Calculated properties

Formula, Space group, System, Functional, Computed band-gap energy [eV]
monoclinic magnesium lanthanum tantalum oxide (Mg2LaTaO6), #12, -, HSE06@PBE, 4.76
monoclinic GeZrO4, #11, on the lattice of HfZrO4, r2SCAN, 3.71
monoclinic Mg3Cd4SeTe6, #8, -, PBE, 1.29
monoclinic yttrium scandium indium nitride (Y2ScInN4), #8, -1% biaxial strain in the (001) plane, PBE, 0.98